{"compound": "orthorhombic Al2In2NAs3", "space_group": "#38", "system": "point defect Cd_In (next to 2 As and 2 N), dopant: Cd, 12.5%", "method": "HSE06 hybrid DFT", "density of states N(E) averaged over approximately E_F ± 0.4 eV [states/eV per atom]": 0.208}
{"compound": "tetragonal MoRh3Zn2 intermetallic", "space_group": "#123", "system": "(110) surface, slab thickness = 4.0 Å", "method": "r2SCAN meta-GGA", "E_surf [J/m2]": 2.22}
{"compound": "hexagonal TiO (titanium oxide)", "space_group": "#189", "system": "point defect Nb_Ti (3-fold site), 1-in-18 replacement", "method": "r2SCAN meta-GGA", "cell parameter a [Å]": 4.994, "c-axis lattice parameter [Å]": 2.869, "⟨d_NN⟩ (dopant site, 3-fold coordination) [Å]": 2.021, "ΔV/V (per-atom volumes) [%]": 0.708}
{"compound": "hexagonal AuTa4SiC2", "space_group": "#187", "method": "r²SCAN+D3(BJ)", "volume per atom [Å³ per atom]": 14.1}